Calculated properties

Task: estimate the r²SCAN result for Al2 As1 In1 P2 (space group #119) (-2.4% uniaxial strain parallel to [110]).
Answer: volume 22.7 Å³ per atom

Q: What does SevenNet-0 (machine-learned potential) give for Rb1 Rh1 S2 (space group #166)?
A: The volume is 22.0 Å³ per atom.

Task: estimate the HSE06 result for Al4 As2 In1 N3 (space group #160).
Answer: volume 15.8 Å³ per atom

Q: What does PBEsol+D3 give for InAlPSb (space group Pmm2)?
A: The volume is 26.4 Å³ per atom.